DFT results

PBEsol run on Sr2NiAuAl4 (Pm) finished: density of states within about 0.4 eV of the Fermi level = 0.456 states/eV per atom
PBEsol+DMFT run on orthorhombic bismuth iron oxide(100) slab, 5.5 Å film (remark: not the ground state) finished: largest lasting moment of a d shell in the paramagnet = 4.689 μB, largest instantaneous moment of a d shell = 4.718 μB
PBEsol run on Nb4VC2N3 (P3m1, trigonal) finished: density of states within about 0.4 eV of the Fermi level = 0.490 states/eV per atom
r²SCAN+rVV10 run on SnSiBi2Te6 (P31m) finished: hole mass (harmonic mean over directions) = 0.363 m_e, energy of mixing from SnBiTe3 and SiBiTe3 in the P-31m structure = 5.796 meV/atom
PET-OMat-S (machine-learned potential) run on V2Ni13 (P-1) finished: volume = 11.0 Å³/atom
HSE06 run on YHfGe (P4/nmm, tetragonal) finished: density of states within about 0.4 eV of the Fermi level = 0.562 states/eV per atom
LDA run on Ti5Se4 (I4/m, tetragonal), Se-site I, 1 in 12 finished: density of states within about 0.4 eV of the Fermi level = 0.765 states/eV per atom
r2SCAN run on Au2Sb(0001) slab (P63/mmc, hexagonal), 4.3 Å film finished: surface energy = 1.18 J/m2
r2SCAN run on Pt5Al (Cmmm), (010) surface, 11.7 Å film finished: computed band gap = 0.00 eV
PBEsol run on Zn2Mo3O8 (P63mc, hexagonal), Zn-site Mn (6-fold site), 1 in 4 (remark: doubtful: this method may have relaxed the cell to another structure than the given one) finished: substitution energy = 0.04 eV
r2SCAN run on ScRu2RhGa4 (R-3m, rhombohedral), Ga-site Sn (next to 6 Ga, 1 Rh, 4 Ru and 3 Sc), 1 in 16 finished: lattice constant a = 4.239 Å, lattice constant c = 23.22 Å, mean distance from the doped site to its 14 nearest neighbours = 2.995 Å, change in volume per atom = 3.899 %
optB86b-vdW run on CuPtSb (F-43m), neutral Pt vacancy, 24-atom cell, from the pure elements (remark: doubtful: it includes the strain energy of another functional's geometry) finished: formation energy = 0.90 eV
PBEsol run on PdAuIn2(110) slab (P4/mmm, tetragonal), 7.0 Å film (remark: doubtful: the k-mesh, or the interpolation on it, may be too coarse) finished: density of states within about 0.2 eV of the Fermi level = 0.378 states/eV per atom
PBEsol run on CaPtGa (P-6m2, hexagonal) finished: elastic constant C13 = 50.45 GPa, elastic constant C33 = 57.85 GPa, elastic constant C44 = 30.57 GPa, Poisson's ratio (Hill average) = 0.357, longitudinal speed of sound in a polycrystal = 3.562 km/s, transverse speed of sound in a polycrystal = 1.677 km/s
r2SCAN run on CoCuAl3(11-20) slab (R3m, rhombohedral), 6.8 Å film (remark: doubtful) finished: work function = 4.22 eV
r²SCAN+D3(BJ) run on Ni2SnTe2 (P63/mmc, hexagonal), two-dimensional crystal, 1 layer finished: work function = 5.08 eV